Relaxed structures from a DFT study of I on P's site in GaAl3P4 (P-43m)

They can include metastable forms and reference structures, such as a clean host or a free molecule. Learned potentials proposed many of the starting structures, and made any amorphous part.

A periodic cell (Al18Ga6IP23, charge +2), relaxed in r2SCAN:
48
Lattice="-5.4726 -5.4726 5.4726 -5.4726 5.4726 5.4726 -5.4726 0 -10.9453" pbc="T T T"
P -6.881 1.344 -6.831
Al -7.986 -2.512 -5.697
Ga -5.443 0.028 -5.473
Al -8.237 2.718 -5.457
I -9.585 -4.105 -4.108
P -6.804 -1.336 -4.093
P -9.582 1.351 -4.118
Al -2.77 -0.023 -2.776
Al -10.922 2.715 -2.77
Al -8.211 0.018 -2.747
Al -5.454 2.704 -2.732
Al -11.17 -2.51 -2.52
P -4.112 -1.377 -1.383
P -12.288 1.343 -1.401
P -6.847 1.361 -1.38
P -6.807 -4.09 -1.339
P -9.556 -1.338 -1.343
P -9.594 4.065 -1.347
Al -8.207 -2.742 0.014
Ga -10.918 0.029 0.033
Ga -5.487 -0.021 -0.028
Al -8.203 2.699 0.016
P -12.282 -1.405 1.343
P -4.126 1.357 1.325
P -9.571 -4.103 1.353
P -6.846 -1.369 1.357
P -9.563 1.358 1.389
P -6.851 4.094 1.357
Al -5.48 -2.741 2.698
Al -8.202 -0.019 2.741
Al -2.773 0.027 2.684
Al -10.924 2.722 2.727
Al -5.496 2.693 2.688
Al -13.452 -0.222 2.957
P -6.891 -4.088 4.05
P -4.095 4.052 4.05
P -9.583 -1.375 4.091
P -4.127 -1.346 4.062
P -6.847 1.362 4.099
Ga -5.76 5.194 5.183
Al -8.251 2.699 5.447
Al -8.247 -2.746 5.461
Ga -10.931 -0.027 5.487
Ga -5.48 0.014 5.461
P -6.882 -1.346 6.811
P -9.597 1.363 6.835
P -6.89 4.054 6.849
Al -8.244 0.024 8.183

A periodic cell (Al18Ga6IP23), relaxed in r2SCAN with forces of up to 0.16 eV/Å left:
48
Lattice="-5.4726 -5.4726 5.4726 -5.4726 5.4726 5.4726 -5.4726 0 -10.9453" pbc="T T T"
P -6.872 -1.404 -9.49
P -6.863 1.344 -6.808
Al -8.002 -2.527 -5.685
Ga -5.42 0.034 -5.465
Al -8.219 2.735 -5.46
I -9.62 -4.117 -4.142
P -6.805 -1.334 -4.094
P -9.576 1.356 -4.112
Al -10.928 2.73 -2.753
Al -8.207 0.028 -2.745
Al -2.696 -0.023 -2.709
Al -5.441 2.713 -2.729
Al -11.16 -2.521 -2.527
P -14.968 -1.403 -1.398
P -4.119 -1.36 -1.369
P -12.275 1.344 -1.387
P -6.84 1.373 -1.378
P -6.82 -4.073 -1.347
P -9.555 -1.333 -1.339
P -9.571 4.073 -1.345
Al -8.209 -2.736 0.025
Ga -10.919 0.037 0.046
Ga -5.476 -0.006 -0.016
Al -8.184 2.719 0.017
P -4.132 1.374 1.348
P -6.829 4.107 1.343
P -9.549 -4.11 1.378
P -12.274 -1.394 1.365
P -6.834 -1.36 1.352
P -9.549 1.372 1.4
Al -5.481 -2.733 2.709
Al -2.755 0.021 2.694
Al -10.921 2.741 2.739
Al -8.185 -0.032 2.759
Al -5.485 2.752 2.754
Al -13.501 -0.153 2.907
P -6.868 -4.025 4.072
P -9.589 -1.364 4.107
P -4.115 -1.337 4.06
P -6.829 1.333 4.11
Ga -6.226 4.703 4.722
Al -8.235 -2.736 5.463
Ga -10.931 -0.008 5.484
Ga -5.478 -0.021 5.465
Al -8.183 2.757 5.452
P -6.884 -1.336 6.828
P -9.581 1.381 6.821
Al -8.245 0.02 8.198

A periodic cell (Al18Ga6IP23, charge +1, atomic moments summing to 0.2 μB), relaxed in r2SCAN with forces of up to 0.11 eV/Å left:
48
Lattice="-5.4726 -5.4726 5.4726 -5.4726 5.4726 5.4726 -5.4726 0 -10.9453" pbc="T T T"
P -6.879 1.318 -6.825
Al -7.951 -2.48 -5.738
Ga -5.444 0.013 -5.461
Al -8.22 2.714 -5.46
I -9.603 -4.099 -4.142
P -6.803 -1.342 -4.078
P -9.584 1.347 -4.117
Al -8.214 0.015 -2.75
Al -2.759 -0.01 -2.769
Al -10.926 2.715 -2.753
Al -5.457 2.712 -2.731
Al -11.207 -2.48 -2.488
P -4.104 -1.364 -1.376
P -12.279 1.317 -1.403
P -6.848 1.365 -1.383
P -6.813 -4.087 -1.346
P -9.545 -1.342 -1.342
P -9.595 4.066 -1.344
Al -8.203 -2.746 0.017
Ga -10.911 0.016 0.033
Ga -5.485 -0.005 -0.025
Al -8.194 2.709 0.013
P -12.282 -1.403 1.34
P -4.126 1.356 1.336
P -9.572 -4.096 1.359
P -6.845 -1.36 1.356
P -9.557 1.369 1.389
P -6.844 4.104 1.359
Al -5.491 -2.747 2.692
Al -8.197 -0.006 2.743
Al -2.777 0.003 2.703
Al -10.914 2.724 2.737
Al -5.491 2.707 2.698
Al -13.487 -0.197 2.922
P -6.887 -4.082 4.057
P -9.584 -1.363 4.09
P -4.152 -1.353 4.061
P -6.842 1.37 4.1
P -4.069 4.042 4.053
Ga -5.804 5.12 5.143
Al -8.256 -2.75 5.453
Ga -10.931 -0.011 5.486
Ga -5.484 0.005 5.46
Al -8.24 2.709 5.451
P -6.887 -1.353 6.791
P -9.589 1.364 6.837
P -6.893 4.044 6.879
Al -8.231 0 8.183

A periodic cell (Al36Ga12IP47, charge +2), relaxed in r2SCAN:
96
Lattice="5.4726 10.9453 5.4726 5.4726 5.4726 -10.9453 -5.4726 10.9453 -5.4726" pbc="T T T"
P 1.346 15.027 -12.277
Al 2.748 13.665 -10.915
Ga 0.008 16.434 -10.9
Al 2.732 19.151 -10.903
P 4.076 9.618 -9.6
P 1.364 12.31 -9.585
P -1.371 15.051 -9.575
P 4.111 15.053 -9.574
P 1.374 17.789 -9.55
P 4.106 20.528 -9.573
Al -0.007 8.218 -8.205
Al 2.712 10.972 -8.195
Al 0.029 13.697 -8.234
Al 5.468 13.685 -8.198
Al 2.749 16.413 -8.198
Al 5.468 19.156 -8.204
Al 2.737 21.886 -8.201
Al 5.482 24.598 -8.214
Al 5.249 8.449 -7.972
P -1.337 12.298 -6.879
P 4.07 6.825 -6.809
P 1.369 9.578 -6.842
P 6.864 9.621 -6.796
P 4.1 12.317 -6.84
P 1.374 15.049 -6.844
P 6.84 15.054 -6.841
P 4.107 17.791 -6.843
P 1.371 20.524 -6.839
P 6.838 20.527 -6.842
P 4.098 23.27 -6.846
Al -2.499 13.921 -5.697
Al 2.74 2.746 -5.478
Ga 0.041 10.962 -5.465
Al 2.746 13.692 -5.473
Al 8.166 13.651 -5.478
Ga 5.463 16.416 -5.475
Ga 0.044 16.454 -5.487
Al 2.746 19.164 -5.481
Al 8.17 19.156 -5.461
Ga 5.463 21.893 -5.48
Al 2.713 8.224 -5.445
Ga 5.456 10.98 -5.431
P 1.362 6.839 -4.11
P -1.332 9.552 -4.127
P 4.101 9.577 -4.098
I -4.093 12.317 -4.096
P 1.393 12.317 -4.101
P 6.835 12.318 -4.075
P 9.533 15.016 -4.082
P -1.323 15.094 -4.082
P 4.106 15.051 -4.103
P 1.399 17.792 -4.108
P 6.825 17.793 -4.105
P 4.108 20.525 -4.105
Al 2.75 5.501 -2.761
Al -0.005 19.124 -2.779
Al 2.731 21.904 -2.779
Al 0.03 8.191 -2.724
Al 5.473 8.22 -2.726
Al 2.746 10.941 -2.725
Al 0.042 13.679 -2.741
Al 5.464 13.691 -2.726
Al 2.745 16.414 -2.735
Al 8.168 16.431 -2.74
Al -2.497 10.723 -2.498
P 1.347 4.146 -1.398
P 4.108 6.843 -1.372
P -1.375 6.851 -1.375
P 1.372 9.579 -1.362
P 4.101 12.319 -1.368
P 1.373 15.055 -1.368
P 6.841 15.052 -1.366
P -1.367 17.798 -1.368
P 4.101 17.797 -1.372
P 1.391 20.489 -1.412
P -1.332 12.347 -1.333
Ga 0.01 5.521 0.01
Al 2.749 8.212 -0.006
Ga 0.032 10.94 0.031
Ga 5.469 10.944 -0.012
Al 2.741 13.684 -0.005
Ga -0.004 16.411 -0.005
Ga 5.467 16.418 -0.008
Al 2.73 19.125 0.01
P 1.376 6.864 1.375
P 4.105 9.582 1.367
P 1.371 12.333 1.37
P 6.84 12.32 1.351
P 4.102 15.055 1.366
P 1.368 17.776 1.369
Al 2.734 5.505 2.734
Al 2.705 10.935 2.705
Al 5.485 13.684 2.697
Al 2.738 16.41 2.739
P 4.062 12.351 4.061
Ga 5.191 10.676 5.192

A periodic cell (Al36Ga12IP47), relaxed in r2SCAN:
96
Lattice="5.4726 10.9453 5.4726 5.4726 5.4726 -10.9453 -5.4726 10.9453 -5.4726" pbc="T T T"
P 1.359 15.025 -12.29
P 4.135 17.807 -12.281
Ga 5.488 10.974 -10.927
Al 2.749 13.665 -10.926
Ga 0.014 16.433 -10.926
Al 2.741 19.157 -10.911
Ga 5.466 21.872 -10.95
P 4.072 9.61 -9.588
P 1.364 12.309 -9.586
P -1.365 15.055 -9.588
P 4.106 15.051 -9.576
P 1.377 17.791 -9.559
P 4.109 20.521 -9.559
Al 2.715 10.964 -8.194
Al 0.021 13.692 -8.231
Al 5.47 13.693 -8.191
Al 2.751 16.417 -8.198
Al 5.483 19.141 -8.206
Al 0.004 19.161 -8.194
Al 2.732 21.892 -8.209
Al 5.463 24.603 -8.212
Al 5.287 8.405 -8.013
P -1.34 12.304 -6.875
P 4.069 6.832 -6.811
P 1.358 9.582 -6.836
P 6.854 9.608 -6.797
P 4.103 12.313 -6.838
P 1.379 15.042 -6.847
P 6.814 15.056 -6.826
P 4.101 17.797 -6.84
P 1.379 20.523 -6.842
P 6.838 20.528 -6.843
P 4.1 23.255 -6.839
Ga 10.185 15.643 -6.23
Al -2.541 13.878 -5.657
Ga 0.019 10.961 -5.457
Al 2.751 13.688 -5.467
Al 8.236 13.709 -5.485
Ga 0.048 16.447 -5.481
Ga 5.455 16.414 -5.475
Al 8.189 19.149 -5.48
Al 2.737 19.155 -5.468
Ga 5.461 21.879 -5.487
Al 2.713 8.219 -5.449
Ga 5.465 10.975 -5.422
I -4.189 12.252 -4.189
P 1.358 6.836 -4.107
P -1.345 9.553 -4.114
P 4.098 9.571 -4.093
P 1.385 12.319 -4.094
P 6.85 12.329 -4.099
P -1.325 15.08 -4.09
P 4.103 15.051 -4.093
P 1.372 17.8 -4.096
P 6.827 17.793 -4.101
P 4.108 20.529 -4.11
P 9.545 15.027 -4.016
Al 2.749 5.49 -2.756
Al 2.732 21.884 -2.761
Al 0.018 8.192 -2.723
Al 2.746 10.944 -2.72
Al 0.033 13.684 -2.729
Al 5.475 13.682 -2.734
Al -2.73 16.427 -2.729
Al 2.734 16.419 -2.739
Al 8.181 16.412 -2.738
Al -0.012 19.18 -2.709
Al 5.459 19.157 -2.736
Al -2.557 10.783 -2.556
P 1.355 4.138 -1.398
P -1.368 6.839 -1.367
P 4.106 6.84 -1.369
P 1.368 9.578 -1.366
P 4.104 12.324 -1.371
P 1.385 15.049 -1.361
P 6.833 15.056 -1.364
P -1.366 17.762 -1.365
P 4.105 17.783 -1.373
P 1.454 20.5 -1.399
Al 2.753 8.222 -0.001
Ga 0.038 10.949 0.039
Ga 5.471 10.942 -0.017
Al 2.738 13.669 0.012
Al 8.207 13.684 -0.013
Ga 5.457 16.408 -0.011
Al 2.732 19.131 -0.009
P 4.12 9.583 1.342
P 1.381 6.858 1.381
P 1.394 12.301 1.395
P 6.843 12.321 1.357
P 4.102 15.055 1.366
P 1.368 17.775 1.369
Al 5.464 13.677 2.719
Al 2.737 16.406 2.738
Al 2.779 10.916 2.78
P 4.089 12.394 4.09

A periodic cell (Al36Ga12IP47, charge +1, atomic moments summing to 0.2 μB), relaxed in r2SCAN:
96
Lattice="5.4726 10.9453 5.4726 5.4726 5.4726 -10.9453 -5.4726 10.9453 -5.4726" pbc="T T T"
I 1.362 17.795 -15.052
Al 2.742 10.93 -13.672
Al 2.958 16.203 -13.458
P 4.1 12.318 -12.316
P 1.353 15.023 -12.277
Al -2.725 13.688 -10.948
Al 2.75 13.661 -10.92
Ga 0.002 16.414 -10.909
Al 2.735 19.146 -10.905
Ga 5.468 21.877 -10.948
P 4.078 9.609 -9.595
P 1.37 12.309 -9.577
P -1.367 15.046 -9.567
P 4.113 15.045 -9.572
P 1.37 17.78 -9.553
P 6.844 17.796 -9.572
P 4.106 20.522 -9.566
P 6.843 23.245 -9.572
Al -0.005 8.214 -8.195
Al 2.722 10.959 -8.191
Al 8.211 10.963 -8.205
Al 0.022 13.688 -8.222
Al 5.469 13.677 -8.191
Al 2.751 16.407 -8.197
Al 8.186 16.402 -8.229
Al 5.472 19.152 -8.199
Al 2.74 21.884 -8.196
Al 5.481 24.597 -8.203
Al 5.228 8.456 -7.946
P -1.333 12.287 -6.876
P 4.069 6.815 -6.801
P 1.376 9.574 -6.839
P 6.865 9.615 -6.79
P 4.1 12.311 -6.833
P 1.377 15.043 -6.844
P 6.843 15.047 -6.836
P 4.107 17.786 -6.84
P 1.375 20.521 -6.836
P 6.843 20.522 -6.837
P 4.103 23.261 -6.839
Ga 10.603 16.066 -5.813
Al -2.476 13.928 -5.716
Ga 0.033 10.942 -5.469
Al 8.176 13.65 -5.47
Al 2.748 13.688 -5.47
Ga 0.042 16.439 -5.485
Ga 5.466 16.41 -5.472
Al 8.182 19.149 -5.462
Al 2.752 19.161 -5.476
Ga 5.47 21.887 -5.475
Al 2.72 8.216 -5.449
Ga 5.457 10.965 -5.43
P 1.369 6.836 -4.099
P -1.334 9.549 -4.118
P 4.1 9.57 -4.093
P 1.389 12.308 -4.102
P 6.832 12.312 -4.072
P 4.107 15.049 -4.096
P 9.53 15.006 -4.067
P -1.32 15.088 -4.08
P 1.4 17.786 -4.11
P 6.832 17.786 -4.096
P 4.115 20.522 -4.104
Al 0 19.123 -2.766
Al 2.742 21.89 -2.768
Al 2.755 5.485 -2.747
Al 0.023 8.188 -2.719
Al 5.474 8.216 -2.722
Al 2.745 10.934 -2.72
Al 0.038 13.674 -2.736
Al 5.467 13.689 -2.718
Al 2.747 16.412 -2.73
Al 8.177 16.417 -2.726
P 1.348 4.137 -1.395
P 4.113 6.838 -1.37
P 1.373 9.572 -1.358
P 4.102 12.314 -1.365
P 1.378 15.05 -1.366
P 6.84 15.05 -1.356
P -1.367 17.792 -1.366
P 4.105 17.788 -1.366
P 1.405 20.48 -1.413
P -1.336 12.338 -1.335
Ga 0.005 5.5 0.005
Al 2.753 8.204 -0.002
Ga 0.027 10.934 0.028
Ga 5.471 10.937 -0.006
Al 2.744 13.679 0.002
Ga 5.47 16.414 0.001
Al 2.738 19.124 0.01
P 1.375 6.853 1.377
P 4.107 9.576 1.372
P 6.846 12.314 1.359
P 4.106 15.05 1.372
Al 5.482 13.676 2.71
P 4.063 12.346 4.064

A periodic cell (Al18Ga6IP23, charge +2), relaxed in HSE06:
48
Lattice="-5.4726 -5.4726 5.4726 -5.4726 5.4726 5.4726 -5.4726 0 -10.9453" pbc="T T T"
P -6.879 1.339 -6.828
Al -7.988 -2.508 -5.707
Ga -5.447 0.027 -5.458
Al -8.241 2.71 -5.455
I -9.568 -4.099 -4.11
P -6.81 -1.348 -4.086
P -9.58 1.344 -4.109
Al -2.764 -0.023 -2.778
Al -10.928 2.711 -2.773
Al -8.205 0.017 -2.742
Al -5.461 2.713 -2.734
Al -11.17 -2.512 -2.523
P -4.1 -1.375 -1.38
P -12.286 1.337 -1.398
P -6.845 1.367 -1.379
P -6.812 -4.083 -1.345
P -9.55 -1.346 -1.347
P -9.611 4.066 -1.348
Al -8.205 -2.741 0.02
Ga -10.908 0.028 0.033
Ga -5.491 -0.027 -0.031
Al -8.203 2.71 0.008
P -12.288 -1.403 1.331
P -4.136 1.352 1.327
P -9.571 -4.096 1.363
P -6.846 -1.37 1.365
P -9.556 1.369 1.386
P -6.848 4.088 1.361
Al -5.481 -2.75 2.694
Al -8.21 -0.021 2.738
Al -2.781 0.03 2.691
Al -10.915 2.726 2.731
Al -5.49 2.696 2.696
Al -13.456 -0.229 2.959
P -4.079 4.058 4.049
P -6.892 -4.085 4.054
P -9.581 -1.38 4.093
P -4.141 -1.346 4.06
P -6.852 1.361 4.086
Ga -5.755 5.192 5.184
Al -8.242 2.699 5.447
Al -8.252 -2.751 5.467
Ga -10.938 -0.031 5.48
Ga -5.484 0.024 5.458
P -6.881 -1.346 6.805
P -9.598 1.362 6.822
P -6.895 4.061 6.858
Al -8.24 0.03 8.173

A periodic cell (Al18Ga6IP23, charge +1, net moment 1 μB), relaxed in HSE06:
48
Lattice="-5.4726 -5.4726 5.4726 -5.4726 5.4726 5.4726 -5.4726 0 -10.9453" pbc="T T T"
P -6.883 1.328 -6.825
Al -7.949 -2.472 -5.744
Ga -5.446 0.012 -5.471
Al -8.225 2.722 -5.463
I -9.578 -4.084 -4.108
P -6.804 -1.341 -4.081
P -9.582 1.35 -4.117
Al -2.768 -0.014 -2.777
Al -10.928 2.72 -2.757
Al -8.214 0.016 -2.749
Al -5.456 2.713 -2.729
Al -11.215 -2.471 -2.483
P -4.105 -1.37 -1.377
P -12.281 1.328 -1.404
P -6.848 1.365 -1.381
P -6.814 -4.086 -1.345
P -9.548 -1.341 -1.343
P -9.589 4.062 -1.348
Al -8.204 -2.742 0.016
Ga -10.92 0.014 0.031
Ga -5.484 -0.009 -0.024
Al -8.195 2.707 0.015
P -12.286 -1.405 1.347
P -4.117 1.354 1.333
P -9.577 -4.093 1.354
P -6.844 -1.364 1.359
P -9.561 1.367 1.387
P -6.843 4.099 1.361
Al -5.488 -2.746 2.699
Al -8.2 -0.008 2.741
Al -2.765 0.002 2.7
Al -10.917 2.725 2.734
Al -5.491 2.697 2.695
Al -13.479 -0.203 2.931
P -6.893 -4.091 4.047
P -4.08 4.04 4.048
P -9.578 -1.369 4.092
P -4.143 -1.347 4.056
P -6.845 1.366 4.098
Ga -5.801 5.125 5.142
Al -8.245 -2.751 5.454
Ga -10.931 -0.015 5.484
Ga -5.483 0.003 5.459
Al -8.245 2.702 5.452
P -6.89 -1.348 6.798
P -9.593 1.359 6.843
P -6.894 4.041 6.866
Al -8.231 0 8.191

A periodic cell (Al18Ga6IP23), relaxed in HSE06:
48
Lattice="-5.4726 -5.4726 5.4726 -5.4726 5.4726 5.4726 -5.4726 0 -10.9453" pbc="T T T"
P -6.867 -1.399 -9.481
P -6.863 1.34 -6.816
Al -8.007 -2.532 -5.678
Ga -5.424 0.041 -5.46
Al -8.216 2.728 -5.46
I -9.644 -4.139 -4.17
P -6.806 -1.335 -4.091
P -9.584 1.357 -4.117
Al -8.21 0.032 -2.75
Al -2.687 -0.02 -2.699
Al -10.928 2.727 -2.749
Al -5.444 2.715 -2.731
Al -11.151 -2.528 -2.534
P -14.96 -1.399 -1.39
P -4.113 -1.362 -1.37
P -12.278 1.34 -1.384
P -6.845 1.374 -1.384
P -6.82 -4.072 -1.348
P -9.551 -1.333 -1.342
P -9.576 4.077 -1.344
Al -8.212 -2.739 0.026
Ga -10.913 0.036 0.046
Ga -5.475 -0.003 -0.022
Al -8.185 2.72 0.016
P -6.836 -1.359 1.346
P -4.133 1.373 1.346
P -9.547 -4.11 1.385
P -12.278 -1.391 1.361
P -9.542 1.37 1.405
P -6.833 4.104 1.35
Al -5.481 -2.733 2.701
Al -2.763 0.02 2.694
Al -10.918 2.741 2.739
Al -8.179 -0.035 2.764
Al -5.479 2.76 2.758
Al -13.505 -0.151 2.906
P -6.856 -4.017 4.081
P -9.592 -1.362 4.107
P -4.118 -1.345 4.059
P -6.83 1.346 4.109
Ga -6.218 4.71 4.73
Al -8.238 -2.736 5.462
Ga -10.934 -0.008 5.49
Ga -5.482 -0.021 5.457
Al -8.179 2.765 5.457
P -6.881 -1.341 6.824
P -9.579 1.378 6.822
Al -8.242 0.017 8.194

A periodic cell (Al18Ga6IP23, charge +2), relaxed in DD-RSH-CAM:
48
Lattice="-5.4726 -5.4726 5.4726 -5.4726 5.4726 5.4726 -5.4726 0 -10.9453" pbc="T T T"
P -6.882 1.341 -6.83
Al -7.99 -2.512 -5.706
Ga -5.447 0.027 -5.457
Al -8.241 2.71 -5.455
I -9.573 -4.104 -4.114
P -6.815 -1.353 -4.084
P -9.578 1.347 -4.107
Al -2.761 -0.021 -2.776
Al -10.927 2.711 -2.773
Al -8.205 0.017 -2.742
Al -5.462 2.713 -2.734
Al -11.17 -2.515 -2.525
P -6.817 -4.081 -1.35
P -9.548 -1.351 -1.351
P -4.096 -1.378 -1.383
P -12.287 1.338 -1.401
P -6.848 1.369 -1.381
P -9.61 4.063 -1.349
Al -8.205 -2.742 0.02
Ga -10.906 0.027 0.032
Ga -5.491 -0.027 -0.031
Al -8.203 2.711 0.008
P -12.289 -1.406 1.332
P -4.135 1.356 1.33
P -9.568 -4.093 1.367
P -6.849 -1.373 1.367
P -1.423 -1.412 1.391
P -9.552 1.372 1.389
P -6.85 4.085 1.364
Al -5.48 -2.749 2.693
Al -8.209 -0.021 2.739
Al -2.781 0.031 2.691
Al -10.915 2.726 2.731
Al -5.488 2.699 2.698
Al -13.459 -0.228 2.956
P -4.074 4.058 4.047
P -6.892 -4.08 4.053
P -9.579 -1.382 4.091
P -4.139 -1.348 4.057
P -6.854 1.365 4.084
Ga -5.752 5.195 5.187
Al -8.239 2.701 5.448
Al -8.253 -2.751 5.468
Ga -10.939 -0.03 5.479
Ga -5.484 0.024 5.458
P -6.884 -1.348 6.807
P -9.596 1.365 6.823
Al -8.24 0.031 8.173

A periodic cell (Al18Ga6IP23, charge +1, net moment 1 μB), relaxed in DD-RSH-CAM:
48
Lattice="-5.4726 -5.4726 5.4726 -5.4726 5.4726 5.4726 -5.4726 0 -10.9453" pbc="T T T"
P -6.886 1.33 -6.827
Al -7.951 -2.474 -5.743
Ga -5.449 0.01 -5.47
Al -8.224 2.722 -5.462
I -9.583 -4.087 -4.112
P -6.809 -1.346 -4.078
P -9.579 1.354 -4.114
Al -2.766 -0.012 -2.775
Al -10.927 2.72 -2.756
Al -8.214 0.016 -2.75
Al -5.457 2.712 -2.729
Al -11.215 -2.473 -2.485
P -6.818 -4.084 -1.35
P -4.101 -1.373 -1.38
P -12.283 1.331 -1.407
P -6.85 1.367 -1.383
P -9.544 -1.346 -1.347
P -9.587 4.06 -1.349
Al -8.205 -2.744 0.017
Ga -10.918 0.013 0.029
Ga -5.483 -0.009 -0.024
Al -8.195 2.707 0.015
P -12.287 -1.408 1.349
P -4.116 1.357 1.336
P -9.575 -4.093 1.357
P -6.847 -1.367 1.362
P -9.558 1.368 1.389
P -6.847 4.097 1.364
Al -5.487 -2.746 2.698
Al -8.2 -0.008 2.741
Al -2.766 0.003 2.7
Al -10.917 2.724 2.734
Al -5.489 2.7 2.696
Al -13.483 -0.202 2.928
P -6.893 -4.086 4.048
P -4.074 4.04 4.047
P -9.576 -1.372 4.089
P -4.142 -1.349 4.053
P -6.847 1.369 4.096
Ga -5.796 5.129 5.147
Al -8.247 -2.751 5.455
Ga -10.932 -0.015 5.483
Ga -5.483 0.004 5.46
Al -8.243 2.704 5.453
P -6.893 -1.35 6.799
P -9.59 1.362 6.843
P -6.895 4.041 6.871
Al -8.231 0.002 8.19

A periodic cell (Al18Ga6IP23), relaxed in DD-RSH-CAM:
48
Lattice="-5.4726 -5.4726 5.4726 -5.4726 5.4726 5.4726 -5.4726 0 -10.9453" pbc="T T T"
P -6.868 -1.401 -9.477
P -6.867 1.342 -6.819
Al -8.009 -2.534 -5.678
Ga -5.426 0.039 -5.459
Al -8.215 2.727 -5.458
I -9.647 -4.141 -4.172
P -6.811 -1.341 -4.086
P -9.582 1.36 -4.115
Al -8.21 0.032 -2.751
Al -2.689 -0.016 -2.701
Al -10.926 2.726 -2.747
Al -5.445 2.716 -2.731
Al -11.152 -2.529 -2.536
P -6.824 -4.068 -1.353
P -14.956 -1.4 -1.39
P -4.107 -1.365 -1.373
P -12.281 1.342 -1.389
P -6.847 1.377 -1.386
P -9.548 -1.337 -1.348
P -9.572 4.073 -1.345
Al -8.213 -2.739 0.025
Ga -10.912 0.035 0.044
Ga -5.474 -0.005 -0.023
Al -8.184 2.719 0.018
P -6.84 -1.362 1.349
P -4.128 1.375 1.348
P -9.547 -4.106 1.387
P -12.28 -1.393 1.363
P -9.539 1.371 1.407
P -6.835 4.102 1.357
Al -5.481 -2.732 2.7
Al -2.763 0.02 2.695
Al -10.916 2.74 2.739
Al -8.177 -0.033 2.765
Al -5.475 2.759 2.756
Al -13.508 -0.149 2.903
P -6.857 -4.014 4.08
P -9.589 -1.364 4.103
P -4.116 -1.348 4.056
P -6.832 1.354 4.107
Ga -6.208 4.72 4.741
Al -8.239 -2.735 5.462
Ga -10.936 -0.008 5.489
Ga -5.483 -0.021 5.456
Al -8.181 2.764 5.461
P -6.885 -1.344 6.826
P -9.577 1.379 6.825
Al -8.241 0.018 8.193
